At the LAK level, zircon GdO₄V shows an isotropic shear modulus of 50.5 GPa, an isotropic Young's modulus of 135 GPa, an isotropic Poisson's ratio of 0.332, an elastic constant C11 of 242 GPa, an elastic constant C12 of 45.8 GPa and an elastic constant C13 of 85.3 GPa.